In experiments on bulk La2O3 (P-3m1), the band gap is 6.0 eV (approximate). GGA-PBEsol gives a (0001)-oriented surface of lanthana (La2O3) (#167) (10.3 Å film) a computed electronic band gap of 1.9 eV.

HISS gives Ba2F6Pb (#71) a conduction-band effective mass of 0.92 m_0.

OFR2 gives Si4C (Imm2) a density of states within about 0.4 eV of the Fermi energy of 0.065 states/eV per atom.

GGA-PBEsol gives F6InTiTl (#8) a polycrystalline shear wave velocity of 1.117 km/s and an elastic Debye temperature θD of 147.9 K.

GGA-PBEsol predicts that Mo substituting for Mn in Fe2MnSi (#225) (1 in 8) has a density of states within about 0.4 eV of the Fermi energy of 0.793 states/eV per atom, a degree of spin polarisation around EF of 80.39 %, a net magnetic moment of the simulation cell (spin only) of 22.96 Bohr magnetons and a max. atomic spin moment ms of 2.462 Bohr magnetons.

r²SCAN predicts that Ge substituting for As (site 1 of 5) in As5In7Sb2 (#8) (1 in 15) has a substitution energy E_sub of 1.3 eV.

r²SCAN+SOC gives In substituting for Zn (6-fold site) in TaZn2 (#194) (1 in 24) a density of states within about 0.4 eV of the Fermi energy of 0.466 states/eV per atom.

HSE06 gives AlF5HLu (#107) a volume per atom of 15 A^3/atom.

GGA-PBEsol gives a (101)-oriented surface of CaMnSb2 (#129) (7.9 Å film) (remark: not the ground state) a nearest-neighbor distance averaged over all atoms of 2.744 Å, a separation of the film's two opposite outermost atomic planes of 6.393 Å and a shortest interatomic distance of 2.416 Å.

HSE06 predicts that Pt substituting for Pd in Au2PdZn5 (#12) (1 in 4) has a density of states within about 0.4 eV of the Fermi energy of 0.198 states/eV per atom.

r²SCAN predicts that Fe substituting for Ru in VRu2Ga (Fm-3m) (1 in 16) has a density of states within about 0.4 eV of the Fermi energy of 0.224 states/eV per atom.

HSE06 gives NSZr4 (#109) a density of states within about 0.4 eV of the Fermi energy of 0.416 states/eV per atom.

LDA gives a (100)-oriented surface of ordered Ga0.5Al0.5N (#29) (5.4 Å film) (remark: doubtful: it includes the strain energy of another functional's geometry) a surface energy σ of 2.0 J m⁻².

r²SCAN+D3(BJ) gives Cd3Hg2S4Te (#44) a volume per atom of 27 A^3/atom.

r²SCAN+SOC predicts that a (11-20)-oriented surface of HfN4NbZr2 (#166) (6.4 Å film) has a WF of 3.1 eV.

GGA-PBEsol predicts that the (11-20) surface of Bi2SbTe (R-3m) (11.5 Å film) (remark: doubtful) has a density of states within about 0.2 eV of the Fermi energy of 0.248 states/eV per atom.

TM predicts that Cu2HfS2Se (C2/m) (remark: doubtful: it includes the strain energy of another functional's geometry) has a formation enthalpy of -0.8 eV/atom.

GGA-PBEsol predicts that a (010)-oriented surface of Al4AsGaSb4 (#44) (10.7 Å film) has an EA of 4.3 eV.

HISS predicts that As substituting for Si in Al3FeLa3Si2 (#157) (1 in 6) has a density of states within about 0.4 eV of the Fermi energy of 0.255 states/eV per atom.

GGA-PBEsol gives a (110)-cut slab of CaPt2Y (about 10 Å thick (on the ordered crystal's own axes)) a WF of 3.3 eV.

r²SCAN gives the (110) surface of Ta3Mo8 (C2/m) (8.3 Å film) a density of states within about 0.2 eV of the Fermi energy of 0.734 states/eV per atom.

GGA-PBEsol predicts that FeZn2 (#141) has a polycrystalline shear wave velocity of 2.450 km/s and an elastic Debye temperature θD of 353.1 K.

HSE06+D3(BJ) gives a sheet of UO2F2 (R-3m) (2 layers) an ionization potential of 10.3 eV.

GGA-PBEsol gives a neutral vanadium interstitial in MgO6Sc2V (#1) (30-atom cell) a net magnetic moment of the simulation cell (spin only) of 6 Bohr magnetons and a max. atomic spin moment ms of 1.368 Bohr magnetons.